Calculated properties

According to GGA-PBEsol, CrIn₄ [Im3̄m] has a calculated band gap of 0.00 eV.
According to HSE, NaTlFe₂O₄ [C2] has a calculated band gap of 3.14 eV.
At the r2SCAN+rVV10 level, MgIn₃O [Pm3̄m] shows a calculated band gap of 0.00 eV.
At the HSE level, CaLiAs [I4/mmm] (remark: doubtful) shows a calculated band gap of 0.27 eV.